First-principles data

When VTi2Ge6 [C222] is calculated with DFT-HSE06, the near-Fermi-level density of states (DOS, window half-width ≈ 0.2 eV) is 0.298 states/eV per atom.